DFT results

NiMgP (space group P6$_3$/mmc, hexagonal); GGA-PBEsol; bulk modulus 105 GPa
hexagonal diamond silicon, -0.5% uniaxial strain along [0001]; r2SCAN meta-GGA; energy relative to the unstrained cell 0.345 meV/atom; uniaxial stress, positive in tension -1.101 GPa
ZnHgSSe (space group P3m1, trigonal), +3% biaxial strain in the (0001) plane; r2SCAN meta-GGA (remark: without LO-TO splitting); highest zone-center phonon 264 cm⁻¹
AgCu$_3$Ba$_2$O$_4$ (space group C2/m, monoclinic), at 1.5 GPa; r2SCAN meta-GGA (remark: without LO-TO splitting); highest zone-center phonon 630 cm⁻¹
Pb$_6$S$_2$Te$_3$Se (space group Cm, monoclinic); PET-OMat-S (machine-learned potential); shear modulus (Hill average) 16.54 GPa; Young's modulus (Hill average) 42.46 GPa; highest zone-centre vibration of the computed cell 175.3 cm⁻¹; energy of mixing from Pb3STe2 and Pb3SSe2 in the P-3m1 structure 3.642 meV/atom; Poisson's ratio (Hill average) 0.284; longitudinal speed of sound in a polycrystal 2.662 km/s
Mo$_2$WNbSi$_8$ (space group Pmmm, orthorhombic); HSEsol; density of states within about 0.4 eV of the Fermi level 0.177 states/eV per atom
YIn3GaN5 (space group R3m); r2SCAN meta-GGA (remark: without LO-TO splitting); highest zone-center phonon 669 cm⁻¹
Ga$_2$NiRhLa (space group I$\bar{4}$m2, tetragonal); rVV10; computed band gap 0.0 eV
MgK$_2$GeSe$_4$ (space group I$\bar{4}$2m, tetragonal), +1.2% biaxial strain in the (110) plane; RS-DDH; computed smallest direct gap 3.478 eV
Sr$_2$LiNS (space group P4/mmm, tetragonal), on the lattice of LiCa2NS; WC; density of states within about 0.2 eV of the Fermi level 0.114 states/eV per atom
F (fluorine) (space group I4/m, tetragonal); rVV10 (remark: without LO-TO splitting); highest zone-center phonon 927 cm⁻¹
Ni$_2$Ir$_3$La (space group P6/mmm, hexagonal); r2SCAN meta-GGA; phonon-limited resistivity at 300 K 25 μΩ cm